Computed values

When Ga5AlP3As3 in Cm (-2% uniaxial deformation along [100]) is calculated with DFT-PBEsol, the lattice constant a is 16.74 Å, the lattice constant b is 3.955 Å, the lattice constant c is 7.908 Å, the density is 4.519 g/cm³, the mean distance to the nearest neighbour is 2.375 Å and the shortest distance from Ga to its first shell of neighbours is 2.349 Å.